MgIrPtAl [F-43m] by r²SCAN -> avg. Bader vol. (Mg) 4.6 Å^3, avg. Bader vol. (Ir) 24.1 Å^3, avg. Bader vol. (Pt) 23.3 Å^3, avg. Bader vol. (Al) 4.9 Å^3
orthorhombic Lu2PuO6 [Immm] by r²SCAN -> effective mass of holes in the a direction 1.1 m_e, effective mass of holes in the b direction 1.9 m_e, hole effective mass along c 2.0 m_e
BaZn2In2 [P4/nmm] by r²SCAN -> first-neighbor distance r(Zn–In) 2.74 Å, first-neighbor distance r(Ba–In) 3.60 Å
orthorhombic Nb3RhC [Cmcm] by r²SCAN -> 4d-projected electron count per Nb site in the occupied bands 4.0, barycentre of the filled part of the Nb 4d band referenced to the Fermi energy -2.82 eV, 4d-projected electron count per Rh site in the occupied bands 8.2, barycentre of the filled part of the Rh 4d band referenced to the Fermi energy -3.31 eV, 2p-projected electron count per C site in the occupied bands 3.2, barycentre of the filled part of the C 2p band referenced to the Fermi energy -4.43 eV
trigonal LaAcNi2Sb2 [P-3m1] by r²SCAN -> 5d-projected electron count per La site in the occupied bands 2.1, barycentre of the filled part of the La 5d band referenced to the Fermi energy -2.52 eV, 4f-projected electron count per La site in the occupied bands 0.2, barycentre of the filled part of the La 4f band referenced to the Fermi energy -1.63 eV, 6d-projected electron count per Ac site in the occupied bands 2.2, 5f-projected electron count per Ac site in the occupied bands 0.4
monoclinic C10H18Cl4N4O2W [C2/c] by r²SCAN+rVV10 -> computed smallest direct band-gap energy Eg,dir 0.62 eV, computed Eg (with SOC) 0.61 eV
orthorhombic Sr2Nb2O7 [Cmcm] by r²SCAN -> dE_g/dP 22.0 meV/GPa, computed change in band gap per unit volumetric strain -2.73 eV, computed V(∂Eg^dir/∂V) -2.51 eV, B 124 GPa
monoclinic Mg3Au4Ga7 [C2/m] by r²SCAN -> avg. Bader vol. (Mg) 6.8 Å^3, avg. Bader vol. (Au) 28.5 Å^3, avg. Bader vol. (Ga) 17.1 Å^3